Calculated properties

We ran DFT (PBEsol) on HfTiNbN3 (Imm2) and found that its enthalpy of formation is -1.66 eV atom⁻¹.
We ran DFT (r2SCAN) on TiBiAlRuO6 (R3) (remark: doubtful: it includes the strain energy of another functional's geometry) and found that its enthalpy of formation is -2.18 eV atom⁻¹.
When LuReNiAl (F-43m) is calculated with DFT (PBEsol), the enthalpy of formation is -0.03 eV atom⁻¹.
We ran DFT (PBE) on Sn4GeS3Te2 (R3m) (remark: doubtful: it includes the strain energy of another functional's geometry) and found that its enthalpy of formation is -0.29 eV atom⁻¹.
We ran DFT (PBE) on PtNiAl3 (P3m1) and found that its enthalpy of formation is -0.78 eV atom⁻¹.
When chalcopyrite CuInSe2 (I-42d) is calculated with DFT-LDA (remark: doubtful: it includes the strain energy of another functional's geometry), the enthalpy of formation is -0.42 eV atom⁻¹. Measurements on CuInSe2 (I-42d) find a formation enthalpy of -0.52 eV/atom.
When griceite (lithium fluoride) is calculated with DFT (r2SCAN), the enthalpy of formation is -3.17 eV atom⁻¹. Experiment gives it a formation enthalpy of -616 kJ/mol (298 K).
We ran DFT (r2SCAN) on alpha-cristobalite silica and found that its enthalpy of formation is -3.01 eV atom⁻¹. In the lab, it shows a formation enthalpy of -909.5 kJ/mol (α-cristobalite, 298 K).
When GeSc2S4 (I-4m2) is calculated with DFT-LDA, the enthalpy of formation is -1.53 eV atom⁻¹.
When BiAsFeAlO6 (R3) is calculated with LAK (remark: doubtful: it includes the strain energy of another functional's geometry), the enthalpy of formation is -1.89 eV atom⁻¹.
When LaScTaNbO8 (Cm) is calculated with DFT (PBEsol), the enthalpy of formation is -3.18 eV atom⁻¹.
We ran SevenNet-0 (machine-learned potential) on Sn2SiGeO8 (P1) and found that its enthalpy of formation is -1.78 eV atom⁻¹.
We ran r²SCAN+D4 on Al5GaN6 (P31m) (remark: doubtful: it includes the strain energy of another functional's geometry) and found that its enthalpy of formation is -1.58 eV atom⁻¹.
When Co2Cu2In3Al3 (Pm) is calculated with LAK (remark: doubtful: it includes the strain energy of another functional's geometry), the enthalpy of formation is -0.03 eV atom⁻¹.
We ran PET-OMat-S (machine-learned potential) on a 2D form of Mo3WTe8 and found that its enthalpy of formation is -0.22 eV atom⁻¹.
We ran MACE-MPA-0 (machine-learned potential) on Zr3C2N (P6322) and found that its enthalpy of formation is -1.09 eV atom⁻¹.
We ran PBE+D3(BJ) on a 2D form of ZrPbPBr (Pmn2_1) (layer count 1) and found that its enthalpy of formation is -0.72 eV atom⁻¹.
When a sheet of Tl4H3F is calculated with PET-MAD-S 1.6 (machine-learned potential), the enthalpy of formation is -0.16 eV atom⁻¹.
We ran rev-vdW-DF2 on a sheet of TiPtSe2Te2 (Pm) (1 layer) and found that its enthalpy of formation is -0.51 eV atom⁻¹.
We ran DFT (PBEsol) on tavorite-type FeSO4F (C2/c) (remark: not the ground state) and found that its enthalpy of formation is -1.50 eV atom⁻¹.
When Hf4S4TeSe3 (P1) is calculated with SevenNet-l3i5 (machine-learned potential) (remark: doubtful: it includes the strain energy of another functional's geometry), the enthalpy of formation is -1.39 eV atom⁻¹.
When YSc4AlInN7 (Cm) is calculated with SevenNet-0 (machine-learned potential), the enthalpy of formation is -1.45 eV atom⁻¹.
We ran DFT (PBEsol) on W3GeSi5 (Imm2) (remark: doubtful: it includes the strain energy of another functional's geometry) and found that its enthalpy of formation is -0.36 eV atom⁻¹.
When Nb3N5 (Cmcm) is calculated with DFT (PBE), the enthalpy of formation is -0.88 eV atom⁻¹.